Calculated properties

Crystal & System & Theory & Remark & Transition level above valence band of amorphous In2O3 (+2/-1) [eV] & Transition level above valence band of amorphous In2O3 (+2/-2) [eV] \\
\hline
V_In with added H near the a-HfO$_2$/a-In$_2$O$_3$ interface & in the amorphous In$_2$O$_3$, 0.8 Å away from interface 1 & HISS & one site in one model; involves a charge at which the stack's own anions bond to each other; the same calculation in HSE06 missed its lab check & 1.88 & 1.78 \\